crystal  symmetry  functional  electronic permittivity by r2SCAN  lab value
CuAu-ordered copper aluminium disulphide  -  DFT-r2SCAN  5.94  -
BeZn$_2$Te$_3$  Cmc2$_1$  DFT-r2SCAN  7.43  -
AlSiAs  P3m1  DFT-r2SCAN  9.63  -
kesterite CZGeSe  -  DFT-r2SCAN  11.86  -
(BF3)(SeOF2)(CF4)2  P1  DFT-r2SCAN  1.78  -
HfMgF$_6$  Fm$\bar{3}$m  DFT-r2SCAN  1.93  -
Al$_4$GaCuSe$_8$  P$\bar{4}$2m  DFT-r2SCAN  6.22  -
strontium hafnium oxide (SrHfO$_3$)  R$\bar{3}$c  DFT-r2SCAN  4.08  -
diboron trioxide (B$_2$O$_3$)  Aea2  DFT-r2SCAN  2.94  -
tungstia (WO$_3$)  P2$_1$/c  DFT-r2SCAN  5.24  WO3 (phase not stated): electronic permittivity = 5 (298 K, evaporated film)
platinum(IV) selenide (PtSe$_2$)  R$\bar{3}$m  DFT-r2SCAN  14.22  -
GaSiAsSe  P$\bar{6}$m2  DFT-r2SCAN  8.73  -
1T-PtS2  P-3m1  DFT-r2SCAN  18.00  -
germanium disulphide (GeS$_2$)  Pmc2$_1$  DFT-r2SCAN  5.39  -
BaTiO$_7$Te$_2$  Ama2  DFT-r2SCAN  4.99  -
O6 Rb1 V1 W1  Cc  DFT-r2SCAN  4.81  -
LiGe2Br5  C2/m  DFT-r2SCAN  5.11  -
Tl$_5$IBr$_8$  I$\bar{4}$  DFT-r2SCAN  5.41  -
strontium zincate (SrZnO$_2$)  I$\bar{4}$m2  DFT-r2SCAN  4.06  -
CdMg$_3$Te$_4$  P$\bar{4}$m2  DFT-r2SCAN  5.47  -
Ni$_3$K$_6$Sb$_2$P$_4$  Cmcm  DFT-r2SCAN  9.30  -
LiAgBeSiTe4  I-4  DFT-r2SCAN  7.64  -
Al$_6$Mg$_5$O$_{14}$  P$\bar{1}$  DFT-r2SCAN  2.92  -
ZnGeAsP  Cc  DFT-r2SCAN  11.81  -